Relaxed structures from a DFT study of the gas-phase protolysis Rh(EtCp)(chd) + HI → Rh(chd)I + EtCpH; EtCpH: 1-ethylcyclopentadiene, chd: 1,3-cyclohexadiene

They can include metastable forms and fragments. Learned potentials proposed many of the starting structures.

A free molecule (6 C, 8 H, 1 I and 1 Rh atoms, singlet), relaxed in ωB97X-D3(BJ):
16
pbc="F F F"
Rh -1.635 -0.157 0.355
C -0.011 0.185 1.635
H -0.152 0.425 2.692
C 0.018 -1.154 1.175
H -0.101 -1.998 1.86
C -0.037 -1.279 -0.258
H -0.271 -2.275 -0.653
C 0.827 -0.404 -1.149
H 0.436 -0.465 -2.175
H 1.853 -0.812 -1.173
C 0.798 1.051 -0.648
H 0.397 1.718 -1.424
H 1.809 1.421 -0.4
C -0.088 1.163 0.58
H -0.363 2.181 0.878
I -3.478 0.401 -1.295

The products' complex (13 C, 18 H, 1 I and 1 Rh atoms, singlet), relaxed in ωB97X-D3(BJ):
33
pbc="F F F"
Rh 0.154 0.556 0.232
C -1.538 -2.883 -0.554
H -1.922 -3.574 -1.319
H -0.489 -2.656 -0.801
H -1.555 -3.414 0.412
C -2.366 -1.604 -0.512
H -2.401 -1.134 -1.508
H -3.415 -1.835 -0.247
C -1.869 -0.567 0.451
C -1.006 -0.766 1.539
H -0.545 -1.707 1.84
C -0.77 0.524 2.159
H -0.145 0.704 3.034
C -1.484 1.484 1.41
H -1.507 2.548 1.653
C -2.585 0.762 0.654
H -3.491 0.622 1.278
C 1.983 -0.528 0.463
H 1.966 -1.438 1.069
C 2.093 0.763 1.076
H 2.183 0.868 2.159
C 1.871 1.863 0.201
H 1.738 2.846 0.666
C 2.499 1.863 -1.18
H 3.55 2.185 -1.082
H 1.988 2.61 -1.802
C 2.403 0.471 -1.829
H 3.407 0.064 -2.045
H 1.866 0.532 -2.785
C 1.685 -0.51 -0.921
H 1.389 -1.457 -1.383
I -0.811 1.562 -2.043
H -2.875 1.246 -0.284
